{"compound": "V_N near the interface of SiO2 and Si3N4, with SiO2 on top", "system": "interface 1, depth 4.6 Å into a-Si3N4, 3 silicon neighbors", "method": "TASK", "remark": "one site in one model; the glass itself may hold the carrier; not converged with the cell's size; the same calculation in HSE06 missed its lab check", "defect level (-2/-3) above EV of a-Si3N4 [eV]": 4.11}